According to LDA, a (110)-oriented surface of PbSe2Sr [No. 123] (thickness t = 18.4 Å) has a theoretical E_g of 1.13 eV.
At the HSE06 level, a (100)-oriented surface of InPt2Sr2 [No. 15] (thickness t = 9.9 Å) (remark: doubtful: it includes the strain energy of another functional's geometry) shows a surface energy σ of 0.81 J/m2.
According to SCAN+rVV10, a two-dimensional (2D) nanosheet of I2Se2Zr has an electron affinity (EA) of 4.45 eV.
According to r²SCAN+rVV10, a neutral Mg-on-Sb antisite (site 3 of 3) in MgLa2Ni3Sb4 [P-4m2] (30-atom cell, from the pure elements) has a formation energy of 2.38 eV.
At the LDA level, Tl substituting for In (2-fold site) in In2SnBi2 [C2/m] (1 in 12) shows a substitution energy E_sub of -0.04 eV.
At the PBEsol level, Nb6PtGa [I4/mmm] (remark: without LO-TO splitting) shows a highest phonon wavenumber at q = 0 (without LO–TO splitting) of 244 1/cm.
According to LDA, Bi3O4S8Sb5 [No. 44] (remark: doubtful: it includes the strain energy of another functional's geometry) has a mixing energy relative to Bi2OS2 and Sb2OS2 in the P4/nmm structure of -7.404 meV/atom.
At the HISS level, a (110)-oriented surface of ordered Sn0.5Ge0.25Si0.25 [No. 122] (H-terminated 8.6 Å slab) shows a theoretical E_g of 1.82 eV.
According to PBEsol, a Bi atom occupying a Ti lattice site (Bi(Ti)) in ilmenite nickel titanate [No. 148] (dopant: Bi, 25%) (remark: not the ground state) has a net magnetic moment of the simulation cell (spin only) of 7 μB and a largest local magnetic moment (spin contribution) of 1.507 μB.
According to r²SCAN+D3(BJ), the (001) surface of BaSO4 [Pnma] (3.6 Å film) has an electron affinity (EA) of 1.49 eV.
At the r²SCAN+D3(BJ)-ATM level, an As atom occupying a Se lattice site (As(Se)) (site 3 of 4) in ordered Hf0.75Ti0.25Se2 [No. 10] (dopant: As, 12.5%) shows a near-Fermi-level density of states (DOS, window half-width ≈ 0.4 eV) of 0.241 states/eV per atom.
According to PBEsol, Al6RuSi2 [No. 189] has a bulk elastic modulus of 107 GPa.
At the r2SCAN level, an In atom occupying a Ge lattice site (In(Ge)) in L12 GeNi3 [No. 221] (1 of 8 replaced) shows a length of lattice vector a of 3.554 angstrom, a ⟨d_NN⟩ (dopant site, 12-fold coordination) of 2.579 angstrom and a ΔV/V (per-atom volumes) of 1.791 %.
According to PBEsol, a neutral Sr vacancy in SrCo2N2 [I4/mcm] (30-atom cell, from the pure elements) has a formation energy of 3.79 eV.
According to HSE06, a neutral Pd-on-Te antisite (site 3 of 3) in Pt3PdTe8 [C2/m] (36-atom cell, from the pure elements) (remark: doubtful: it includes the strain energy of another functional's geometry) has a formation energy of 0.62 eV.
According to r²SCAN+rVV10, a Be atom occupying a Sn lattice site (Be(Sn)) in manganese distannide [No. 140] (1 of 16 replaced) (remark: doubtful) has a substitution energy E_sub of 1.08 eV.
According to HLE17, a sheet of GeBi2S4 [R-3m] (2 layers) (remark: doubtful) has a harmonic mean of the directional hole effective masses of 0.903 m_e.
According to OFR2, Al3C3Hf4Nb2 [No. 15] has a near-Fermi-level density of states (DOS, window half-width ≈ 0.4 eV) of 0.350 states/eV per atom.
According to r2SCAN, a (100)-oriented surface of CuLaO3 [No. 57] (thickness t = 8.0 Å) has an electron affinity (EA) of 4.17 eV.
At the LDA level, Ge2Si4Ta2Ti [No. 1] (remark: doubtful: it includes the strain energy of another functional's geometry) shows a mixing energy relative to TiTa2Ge6 and TiTa2Si6 in the C222 structure of 17.99 meV/atom.
At the PBEsol level, a (010)-oriented surface of Mo4TaW3 [No. 71] (thickness t = 8.9 Å) shows a near-Fermi-level density of states (DOS, window half-width ≈ 0.2 eV) of 0.724 states/eV per atom.
At the EAM (force field) level, a (100)-oriented surface of Cu8Pd [No. 139] (thickness t = 7.6 Å) shows a surface energy σ of 1.71 J/m2.
At the r2SCAN level, Pt5Se7Te3 [Cm] shows a near-Fermi-level density of states (DOS, window half-width ≈ 0.4 eV) of 0.282 states/eV per atom.
According to r2SCAN, Cd4HgS2Te2Se [Cm] has a CBM effective mass of 0.08 m_e.
According to LDA, a (001)-oriented surface of In5Ir2 [No. 15] (thickness t = 11.4 Å) has a WF of 4.15 eV.
According to PBEsol+DMFT, Co4FeNi2 [No. 8] has a theoretical E_g of 0.00 eV.
At the r2SCAN level, N substituting for C (site 2 of 2) in Lu4B3C4 [P2/m] (1 in 16) shows a substitution energy E_sub of -2.36 eV.
According to PBEsol, a (10-11)-oriented surface of C3Cr2Ti2 [No. 166] (thickness t = 5.1 Å) has a magnetic moment per atom of 0.24 μB/atom.
At the optB88-vdW level, a (10-11)-oriented surface of IrPt [No. 166] (thickness t = 9.5 Å) shows a near-Fermi-level density of states (DOS, window half-width ≈ 0.2 eV) of 1.436 states/eV per atom.
At the PBEsol level, a neutral B vacancy (V(B)) in B2Co9Ge4 [No. 121] (pure-element reservoirs, 30-atom supercell) shows a formation energy of 2.19 eV.
At the PBEsol level, a neutral Si vacancy (V(Si)) in RuSi2Ta2 [No. 12] (periodic cell with 30 atoms) shows a theoretical HOMO-LUMO gap of 0.000 eV.
At the HSE06 level, the (010) surface of Ag3InSn2 [Cmcm] (8.5 Å film) shows a theoretical E_g of 0.00 eV.